We ran rev-vdW-DF2 on the reaction MoH2Cp2* → MoHCp2* + H* on Mo(110) precovered with 1.7 (Cp) per nm² (supercell area of 1.75 nm²) (remark: this method missed its lab check on clean surfaces' barriers; an adsorbate's ring lies on the surface, and has nearly left its metal) and found that its forward barrier E$_{a}$,fwd, referenced to the adsorbed reactant is 0.18 eV. We ran RPBE//rev-vdW-DF2 on SiH3N(CH3)2 adsorbed on Si-terminated Mo3Si(110) precovered with 7.4 Br per nm² (1.35 nm² cell) (remark: the same calculation in rev-vdW-DF2 missed its lab check on clean surfaces; it binds differently on the clean surface) and found that its change in adsorption energy relative to the clean surface (positive = weaker binding) is 1.27 eV. When Rh(acac)(CO)2 adsorbed on Rh(111) precovered with 5.1 C2H5 per nm² (1.57 nm² cell, acac: acetylacetonate) is calculated with rev-vdW-DF2, the shortest Rh(adsorbate)–Rh(surface) bond length is 2.69 angstrom, the d$_{min}$(C–Rh), adsorbate C to surface Rh is 1.91 angstrom, the longest C-C bond length in the adsorbate is 1.51 angstrom, the length of the Rh–O bond in the adsorbed state is 2.07 angstrom, the longest intra-adsorbate C-O bond length is 1.28 angstrom and the longest intra-adsorbate Rh-C bond length is 2.03 angstrom. We ran ωB97M-V/SMD//B3LYP-D4 on the hydrolysis of the Si–O bond of Si(OH)F$_{2}$-OH in aqueous solution (3 additional explicit water molecules, pure water, associative mechanism) (remark: this method missed its lab check) and found that its activation free energy at 25 °C (largest rise from the reactants or any earlier minimum) is 29.2 kJ mol⁻¹ and its log10 k (Eyring, per bond, k in s⁻¹, 25 °C, pure water) is 7.7.